{"compound": "Ag₃AsS₄ (silver thioarsenate)", "space_group": "Pmn2₁", "system": "under biaxial strain of -1% in the (100) plane", "method": "r2SCAN", "mh* (harmonic average over directions) [m₀]": 0.447, "strain energy [meV per atom]": 1.083, "mean in-plane stress σ∥ (positive = tensile) [GPa]": -0.735}
{"compound": "thiourea (CH₄N₂S) phase VI", "space_group": "Pnma", "method": "r²SCAN+D3(BJ)", "mh* (harmonic average over directions) [m₀]": 2.150}
{"compound": "InGaCl6", "space_group": "C2", "method": "rev-vdW-DF2", "calculated band-gap energy [eV]": 3.32}
{"compound": "CaTiPt₆", "space_group": "P4/mmm", "method": "rMS-RPBEl", "average DOS within approximately ±0.2 eV of the Fermi level [states/eV per atom]": 0.688}
{"compound": "Pt₃Ni₂CuAl₆", "space_group": "Cmmm", "system": "under biaxial strain of -2.25% in the (001) plane, other dimensions fixed", "method": "r2SCAN", "mean nearest-neighbour distance [Å]": 2.545, "d_min(Ni–first shell) [Å]": 2.530, "first-shell Ni bond distance (max.) [Å]": 3.174}
{"compound": "SnZn₄Se₅", "space_group": "I4/mmm", "system": "at a pressure of 10 GPa", "method": "r2SCAN", "calculated band-gap energy [eV]": 0.00}
{"compound": "Sc₃CoAg₂", "space_group": "Cmmm", "system": "under biaxial strain of +2.4% in the (001) plane", "method": "HSE06", "average DOS within approximately ±0.4 eV of the Fermi level [states/eV per atom]": 0.562, "strain energy [meV per atom]": 8.179, "mean in-plane stress σ∥ (positive = tensile) [GPa]": 2.926}
{"compound": "Xe (xenon)", "space_group": "Fm3̄m", "method": "SCAN+rVV10", "atomic volume [Å³ per atom]": 58.4}